{"compound": "HfAgScS4", "space_group": "Imma", "system": "ε = -3% along [010], all other strain components zero", "method": "HSE06", "mean nearest-neighbour (NN) spacing [Å]": 2.493, "minimum distance from Hf to its nearest neighbors [Å]": 2.514, "distance from hafnium to the furthest atom in its first coordination sphere [Å]": 2.544}
{"compound": "PtB", "space_group": "Cmcm", "system": "same cell size and shape as NiB", "method": "r2SCAN", "mean nearest-neighbour (NN) spacing [Å]": 1.918, "average distance from the Pt site to its 7 nearest neighbors [Å]": 2.154}
{"compound": "Ga3InTi2Dy", "space_group": "Fmm2", "system": "sheared by +5.4% between the [001] and [010] axes", "method": "PBEsol", "mean nearest-neighbour (NN) spacing [Å]": 2.700, "minimum distance from Ti to its nearest neighbors [Å]": 2.692, "distance from titanium to the furthest atom in its first coordination sphere [Å]": 2.890}
{"compound": "Zn2IrMgO6", "space_group": "R3", "method": "r2SCAN", "remark": "doubtful", "mean nearest-neighbour (NN) spacing [Å]": 1.956, "minimum distance from Ir to its nearest neighbors [Å]": 1.937, "distance from iridium to the furthest atom in its first coordination sphere [Å]": 1.946}
{"compound": "GaFeCr2N", "space_group": "P4/mmm", "system": "+2.4% (001) biaxial strain, out-of-plane dimension fixed", "method": "PBEsol", "mean nearest-neighbour (NN) spacing [Å]": 2.056, "minimum distance from N to its nearest neighbors [Å]": 1.872, "distance from nitrogen to the furthest atom in its first coordination sphere [Å]": 1.927}
{"compound": "MoPdNi2Ge2", "space_group": "P4mm", "system": "+1.8% shear strain between [110] and [001]", "method": "r2SCAN", "mean nearest-neighbour (NN) spacing [Å]": 2.420, "minimum distance from Ge to its nearest neighbors [Å]": 2.370, "distance from germanium to the furthest atom in its first coordination sphere [Å]": 2.642}
{"compound": "CsTcF6", "space_group": "R-3m", "system": "+3% biaxial strain in the (0001) plane, other dimensions held", "method": "r2SCAN", "mean nearest-neighbour (NN) spacing [Å]": 2.054, "minimum distance from F to its nearest neighbors [Å]": 1.879, "distance from fluorine to the furthest atom in its first coordination sphere [Å]": 1.879}
{"compound": "Ge4Si7C", "space_group": "P3m1", "system": "on the lattice of Sn4Si7C", "method": "r2SCAN", "mean nearest-neighbour (NN) spacing [Å]": 2.412, "d_avg (Ge site to first-shell neighbours) [Å]": 2.476}
{"compound": "AgCo4Ti5", "space_group": "P4/mmm", "system": "same cell size and shape as Ti5Co4Cu", "method": "PBEsol", "mean nearest-neighbour (NN) spacing [Å]": 2.528, "average distance from the Ag site to its 14 nearest neighbors [Å]": 2.905}
{"compound": "Co7Cr", "space_group": "P4/mmm", "system": "+3% (001) biaxial strain, out-of-plane dimension fixed", "method": "PBEsol", "remark": "doubtful", "mean nearest-neighbour (NN) spacing [Å]": 2.480, "minimum distance from Co to its nearest neighbors [Å]": 2.480, "distance from cobalt to the furthest atom in its first coordination sphere [Å]": 2.524}
{"compound": "SnSr2Te5", "space_group": "Cm", "method": "r2SCAN", "mean nearest-neighbour (NN) spacing [Å]": 3.019, "lattice parameter along the a axis [Å]": 8.500, "length of lattice vector c [Å]": 7.167, "β (conventional cell) [deg]": 124.6}
{"compound": "L10 CuAu", "space_group": "P4/mmm", "system": "-4.5% (100) biaxial strain, out-of-plane dimension fixed", "method": "r2SCAN", "mean nearest-neighbour (NN) spacing [Å]": 2.606, "minimum distance from Au to its nearest neighbors [Å]": 2.606, "distance from gold to the furthest atom in its first coordination sphere [Å]": 2.858}